| Compound | Symmetry | Method | G-modulus [GPa] | Young's modulus (Y) [GPa] |
|---|---|---|---|---|
| Li3O(NO3) | P63/mmc, No. 194 | r²SCAN+rVV10 | 15 | 41 |